Simulation summary

Formula, Symmetry, Case, Functional, Result
delafossite ScAgO2(11-20) surface, -, film thickness 8.0 Å, HSE06, ionization potential 5.49 eV
Y2Cu4AlGe3, C222, "Sb substituting for Ge (5-fold site), 1 in 9", r²SCAN, density of states within about 0.4 eV of the Fermi level 0.295 states/eV per atom
ordered Hf0.6Ti0.4N(110) surface, I4/mmm, film thickness 8.8 Å, r²SCAN, computed band gap 0.00 eV
ordered AuCuAl1.5In0.5Te4, C2, -, PET-OMat-S (machine-learned potential), bulk modulus 47 GPa